| crystal | space group | case | method | remark | result |
|---|---|---|---|---|---|
| AlCoFe₂Sc₂ | C2/m | -1% biaxial strain in the (100) plane | SevenNet-l3i5 (machine-learned potential) | - | energy relative to the unstrained cell 1.390 meV/atom; mean in-plane stress, positive in tension -1.534 GPa |
| BiAlO₃ | C2/m | -2% biaxial strain in the (001) plane | r²SCAN | - | hole mass (harmonic mean over directions) 1.308 m_e; median energy of the optical transitions 6.902 eV; energy relative to the unstrained cell 5.027 meV/atom; mean in-plane stress, positive in tension -3.104 GPa |
| Cd₆Pb₂S₇Se | P3m1 | - | r²SCAN | - | lattice constant a 4.225 Å; lattice constant c 29.08 Å; density 5.142 g/cm³; mean distance to the nearest neighbour 2.591 Å |
| PdVTa₄ | Amm2 | +3% uniaxial strain along [100] | r²SCAN | - | longest distance from Ta to its first shell of neighbours 3.345 Å; mean transverse strain -1.124 % |
| PbCd2Se2Te | P3m1 | - | GGA-PBEsol | - | density of states within about 0.2 eV of the Fermi level 0.093 states/eV per atom; shear modulus (Hill average) 25.36 GPa; Young's modulus (Hill average) 66.74 GPa; elastic constant C11 91.71 GPa; elastic constant C12 43.17 GPa; elastic constant C13 46.35 GPa |
| ZnHg₃S₂Se₂ | Cmm2 | -3% uniaxial strain along [100], other dimensions held | r²SCAN | doubtful: the gap is so narrow that the bands may be crossed or inverted | calculated band gap 0.10 eV |
| PtPd₃CoRu₅ | Pmm2 | on the lattice of Fe5CoPd3Pt | r²SCAN | - | density of states within about 0.2 eV of the Fermi level 1.132 states/eV per atom; spin polarisation near the Fermi level 0.06 %; largest spin moment on one atom 1.873 μB |
| Au6InSn | P-6m2 | - | DFT-LDA | - | density of states within about 0.2 eV of the Fermi level 0.336 states/eV per atom |
| Zn₃Cd₂MgTe₆ | Cm | -2.25% biaxial strain in the (010) plane | evGW0@r²SCAN | - | calculated smallest direct gap 2.164 eV |
| C4N5S3 | P-1 | +2% biaxial strain in the (100) plane | DFT-LDA | - | density of states within about 0.4 eV of the Fermi level 0.180 states/eV per atom |
| Pt₂SnHfS₈ | P2/m | -2% biaxial strain in the (001) plane | TM | doubtful: the gap is so narrow that the bands may be crossed or inverted | calculated smallest direct gap 1.231 eV |
| GaNbZr | I4/mmm | +1% uniaxial strain along [110] | r²SCAN | - | mean transverse strain -0.179 % |
| Ti₃AgNiRh | Amm2 | - | r²SCAN | - | energy of formation -0.29 eV/atom |
| Sn₃S₂Te₄ | P3m1 | - | r²SCAN+D3(BJ) | - | volume 29.2 Å³/atom |
| C₁₈H₁₂N₄ | P1̄ | - | SCC-DFTB+LJ (tight binding) | - | calculated smallest direct gap 2.044 eV |
| SnGeSe2 | C2/m | -2% uniaxial strain along [0001] | r²SCAN | - | calculated band gap 0.00 eV |